DFT results

When MgRh₂PtB (P4/mmm, No. 123) is calculated with HSE12s, the electronic DOS in a window of about ±0.4 eV centered on the Fermi energy is 0.455 states/eV per atom. We ran DFT (PBEsol) on Sr₂GeAsSb (P1̄, No. 2) (remark: doubtful: it relaxed to a cell whose proportions differ from the given one's by over 8%) and found that its electronic DOS in a window of about ±0.2 eV centered on the Fermi energy is 0.158 states/eV per atom, its isotropic shear modulus μ (Hill approximation) is 6.84 GPa, its Young's modulus (Voigt–Reuss–Hill average) is 19.00 GPa, its νH is 0.390, its longitudinal sound velocity vl (polycrystalline) is 2.804 km/s and its transverse elastic wave velocity in the polycrystal is 1.193 km/s.